First-principles data

Calculations on tetragonal Cr5B4 in P-4m2 (compare: mixture) with BEEF-vdW against the same mixture relaxed again yield an energy in BEEF-vdW above the mixture of its competing phases of 30 meV per atom.
With r2SCAN+rVV10, we obtain for Mg2CON2 in C2/c a formation energy of -1.21 eV per atom.
With BEEF-vdW, we obtain for hexagonal La3Mg3PdGe2 in P-62m (compare: mixture) a formation energy in BEEF-vdW of -0.684 eV per atom, a spread of the formation energy over BEEF-vdW's ensemble of 0.083 eV per atom, a spread of the energy above the mixture of its competing phases of 14 meV per atom and a share of the ensemble in which it lies below the mixture of its competing phases of 100 %.
Calculations on monoclinic MgMn6O12 in Cc with r2SCAN+U yield a magnetic moment of 0.00 μB per atom.
With r2SCAN+rVV10, we obtain for triclinic Ru2O3(SO3) in P-1 a density of 5.04 g/cm³, an energy above competing phases of 110 meV/atom and a cohesive energy of 4.84 eV/atom.
With r2SCAN+rVV10, we obtain for La4CuP4O in C2/m a volume of 23.2 Å³ per atom.
With r²SCAN, we obtain for monoclinic Cs5Ge2TeS6(001) in C2/m a surface energy of 0.13 J/m².
Calculations on tetragonal Sn4O(PO4)2 in I-42m with r2SCAN+rVV10 yield a mean voltage with Li down to 1.5 V of 2.51 V, a capacity for Li down to 1.5 V of 262 mAh/g, a change of volume with Li down to 1.5 V of 18 % and a share of the capacity that fully reducing Sn could supply of 100 %.